Calculated properties

| Formula | System | Method | Remark | Quadrupole coupling C_Q of ¹⁷O [MHz] |
|---|---|---|---|---|
| amorphous InGaZnO4 of low density (5.24 g/cm³) | O atom (bonded to 2 In and 1 Zn; 1.82 Å from the defect) at interstitial H (charge -1; as a hydroxyl; nearest metals Zn at 2.5 Å, In at 2.7 Å, In at 2.9 Å, Zn at 3.0 Å and In at 3.4 Å) | HSE06 on r2SCAN geometries | such values missed their lab check; a learned potential made the glass; the structure isn't a minimum in HSE06; it may ionize in a larger cell; metals trap two of the electrons, and in HSE06 such forms are almost never as stable as charge +1 | 3.83 |